{"compound": "Al1 B1 N1 Sb1", "space_group": "#156", "method": "rev-vdW-DF2", "formation energy from the elements [eV atom⁻¹]": -0.1}